Compound & Symmetry & Theory & Principal component of the electric field gradient at the radium site [×10²¹ V/m²] & EFG asymmetry (Ra) & Principal component of the electric field gradient at the aluminum site [×10²¹ V/m²] & EFG asymmetry (Al) & Magnitude of CQ(Al) [MHz] & Highest Al NQR frequency [MHz] \\
\hline
hexagonal RaAl(BO3)F2 & P-62c & r²SCAN & -1.14 & 0.00 & 1.65 & 0.00 & 5.84 & 1.75 \\